{"formula": "AlPd₂SrZn", "sg": "I4̄m2", "xc": "DFT-HSE06", "formation energy [eV/atom]": -0.7}
{"formula": "C7H6FN3O4S2", "sg": "P1", "xc": "rVV10", "remark": "without LO-TO splitting", "ω_max(Γ) [1/cm]": 3359}